FeMnNbSc [F4̄3m, #216] by DFT-PBEsol → a-axis length 6.086 angstrom, mass density 7.328 g/cm^3, mean distance to the closest neighbouring atom 2.635 angstrom
MgBa₂S₂Br₂ [I4/mmm, #139], +3.6% biaxial strain in the (001) plane by DFT-r2SCAN → strain energy 18.53 meV per atom, mean in-plane normal stress in the tension-positive convention 2.683 GPa